Simulation summary

Ga-doped ZnTe (F-43m, 2.8×10²⁰ cm⁻³, 1.56% of Zn sites substituted), regular array of uncharged dopant atoms, r2SCAN+rVV10-optimized cell of the undoped host, spin-orbit effects omitted
functional: TASK on r²SCAN geometries
remark: not checked against measurements; one dopant per cell can't show mixed charge states
number of free carriers per dopant in the host's bands: 0.00